{"compound": "amorphous SiO2 with 4.1 OH per nm²", "system": "reaction Ru(tmm)(CO)3 → Ru(tmm)(CO)2* + CO (Ru(tmm)(CO)3 = tricarbonyl(trimethylenemethane)ruthenium) at a full inhibitor layer of 2,2,6,6-tetramethyl-3,5-heptanedione (enol) (bound by Hthd + OH* → C11H19O2* + H2O; 1.4 per nm²), 1.45 nm² cell, gas at 10 Pa", "method": "transition-state theory on ωB97M-V//r2SCAN+rVV10", "remark": "not checked against measurements; an unconfirmed saddle; one patch of a glass that a learned potential made; the reference layer relaxed to a lower form; the separated products may be too high; the slab has a lower form; with estimated vibrations", "log10 of the net rate per site in s⁻¹, ignoring competing reactions (150 °C)": -17.4, "log10 of the net rate per site in s⁻¹, ignoring competing reactions (250 °C)": -14.4, "log10 of the net rate per site in s⁻¹, ignoring competing reactions (350 °C)": -12.4}
{"compound": "amorphous Si3N4 with 4.3 NH2 and 4.3 NH per nm²", "system": "reaction C6H5S* + H2O → PhSH + OH* at a full inhibitor layer of benzenethiol (bound by PhSH + NH2* → C6H5S* + NH3; 3.4 per nm²), 1.16 nm² cell, gas at 10 Pa", "method": "transition-state theory on HSE06-D3(BJ)//r2SCAN+rVV10", "remark": "r2SCAN+rVV10 missed its lab check on layers' densities and losses; its edge-sharing tetrahedra may be unusually reactive; one patch of a glass that a learned potential made; the loss may only thin the layer; the slab has a lower form", "log10 of the net rate per site in s⁻¹, ignoring competing reactions (150 °C)": -11.9, "log10 of the net rate per site in s⁻¹, ignoring competing reactions (250 °C)": -9.5, "log10 of the net rate per site in s⁻¹, ignoring competing reactions (350 °C)": -7.8, "log10 of the net rate per site in s⁻¹, ignoring competing reactions (450 °C)": -6.6}
{"compound": "clean ruthenium (0001) surface", "system": "reaction [C2H3O2]* + Hf(NO3)4 → NO3* + [C2H3O2]Hf(NO3)3* at a full inhibitor layer of acetic acid (bound by AcOH → C2H3O2* + ½ H2; 7.6 per nm²), 1.57 nm² cell, gas at 10 Pa", "method": "transition-state theory on r2SCAN+rVV10", "remark": "not checked against measurements; a product has no bond to the surface, and might desorb; an inhibitor lifts off the surface, over an unknown barrier; an unconfirmed saddle; the adsorbed precursor is ionized, so this holds only at about one per cell; the product can fall back, so it assumes a further step that takes 1 s; with estimated vibrations", "log10 of the net rate per site in s⁻¹, ignoring competing reactions (150 °C)": -0.7, "log10 of the net rate per site in s⁻¹, ignoring competing reactions (250 °C)": -3.3, "log10 of the net rate per site in s⁻¹, ignoring competing reactions (350 °C)": -5.2}